Q: What does hybrid DFT (HSE06) give for AlSbO₄ (Cmmm, No. 65)?
A: The maximum zone-centre vibrational frequency of the computational cell is 827.6 1/cm.

Task: estimate the PET-MAD-S 1.6 (machine-learned potential) result for Mo2Ge (I4/mcm).
Answer: maximum zone-centre vibrational frequency of the computational cell 335.6 1/cm

Task: estimate the PET-MAD-S 1.6 (machine-learned potential) result for In₂SbAlP₃As (Pm, No. 6).
Answer: maximum zone-centre vibrational frequency of the computational cell 437.1 1/cm

Task: estimate the DFT (PBEsol) result for TlYTe₂ (R-3m, No. 166).
Answer: maximum zone-centre vibrational frequency of the computational cell 175.7 1/cm

Task: estimate the MACE-MPA-0 (machine-learned potential) result for Ba2Al3InO8 (P3).
Answer: maximum zone-centre vibrational frequency of the computational cell 925.5 1/cm

Task: estimate the hybrid DFT (HSE06) result for ordered Sr₀.₅Ca₀.₅ZnTeO₅ (C2, No. 5).
Answer: maximum zone-centre vibrational frequency of the computational cell 821.2 1/cm

Q: What does DFT (PBEsol) give for Ga₃InAsN₃ (Pm, No. 6)?
A: The maximum zone-centre vibrational frequency of the computational cell is 594.0 1/cm and the alloy formation enthalpy from the Pm parent compounds InGa₃As₄ and InGa₃N₄ is 152.6 meV atom⁻¹.

Q: What does EAM (force field) give for FePd (Fddd)?
A: The maximum zone-centre vibrational frequency of the computational cell is 236.2 1/cm.